DFT results

compound & case & theory & remark & result \\
\hline
fluorite CoSi$_2$(111)/CoSi$_2$(111) interface (Si termination on both sides) with 8.2 × 10¹⁴ Cl atoms/cm² & layers listed bottom to top, parallel close-packed rows, the two electrodes aligned & r²SCAN + Landauer transport & this method missed its lab check on sharp joins of pure metals; an idealized interface; a lower structure may exist & specific resistance 61.3 fΩ m²; mean electron reflection probability 98.1 %; Landauer conductance per area 0.01599 ×10¹⁵ S/m² \\
Σ17(334) symmetric grain boundary with a [1$\bar{1}$0] tilt axis in FCC Cu & - & r²SCAN + Landauer transport & this method missed its lab check; a lower structure may exist; may depend on the cell's size & specific resistance 0.111 fΩ m²; mean electron reflection probability 11.0 %; Landauer conductance per area 0.9920 ×10¹⁵ S/m² \\
asymmetric 46.4° grain boundary (12 -11 5)/(16 -3 -5) (Σ29) in L12 Al3Sc & - & PBEsol + Landauer transport & the same calculation in r2SCAN missed its lab check on pure metals' clean boundaries & specific resistance 1.82 fΩ m²; mean electron reflection probability (incident from the (12 -11 5) grain) 50.5 %; mean electron reflection probability (incident from the (16 -3 -5) grain) 51.7 %; Landauer conductance per area 0.2810 ×10¹⁵ S/m² \\
Σ33 (554)[1-10] symmetric tilt grain boundary in bcc W & - & LAK + Landauer transport & the same calculation in r2SCAN missed its lab check & specific resistance 1.98 fΩ m²; mean electron reflection probability 59.3 %; Landauer conductance per area 0.2997 ×10¹⁵ S/m² \\
Mo/Re/Mo structure with (110)-oriented bcc Mo on both sides of 4 monolayers of (0001)-oriented hcp Re & bottom-to-top order, 14:15:14 commensurate interface supercell (surface cells per layer), max. strain 0.9%, layer-to-layer twist of close-packed rows 11°, then 11° & r²SCAN + Landauer transport & this method missed its lab check on sharp joins of pure metals; an idealized interface & specific resistance 1.31 fΩ m²; mean electron reflection probability 60.3 %; Landauer conductance per area 0.4603 ×10¹⁵ S/m² \\
Σ25 (430)[001] symmetric tilt grain boundary in CsCl-type RuAl & - & LDA + Landauer transport & the same calculation in r2SCAN missed its lab check on pure metals' clean boundaries; may depend on the cell's size; its magnetic state is unsure & specific resistance 0.803 fΩ m²; mean electron reflection probability 52.2 %; Landauer conductance per area 0.6499 ×10¹⁵ S/m² \\
Rh2Si-terminated MnP-type RhSi(101) / 7.7 O atoms per nm² / Rh2Si-terminated MnP-type RhSi(101) junction & written from bottom to top, close-packed rows parallel, upper lead a twin of the lower & LAK + Landauer transport & the same calculation in r2SCAN missed its lab check on sharp joins of pure metals; an idealized interface; may not be converged; sensitive to the cell, as the crystal has few channels; a lower structure may exist & specific resistance 14.2 fΩ m²; mean electron reflection probability 71.8 %; Landauer conductance per area 0.05051 ×10¹⁵ S/m² \\
junction with 4 atomic layers of NaCl-type TaN(001) sandwiched between bcc Mo(110) electrodes & bottom-to-top order, 7:5:7 commensurate interface supercell (surface cells per layer), max. strain 0.9%, layer-to-layer twist of close-packed rows 9°, then 9° & LAK + Landauer transport & the same calculation in r2SCAN missed its lab check on sharp joins of pure metals; an idealized interface & specific resistance 5.52 fΩ m²; mean electron reflection probability 86.0 %; Landauer conductance per area 0.1558 ×10¹⁵ S/m² \\